SnMgI5Br, two-dimensional crystal; DFT-LDA (remark: doubtful: it includes the strain energy of another functional's geometry); mixing enthalpy ΔH_mix with respect to MgSnBr6 and MgSnI6 in the same 2D structure: 1.757 meV per atom
SnMgI4Br2, two-dimensional crystal; LAK (remark: doubtful: it includes the strain energy of another functional's geometry); mixing enthalpy ΔH_mix with respect to MgSnBr6 and MgSnI6 in the same 2D structure: 2.806 meV per atom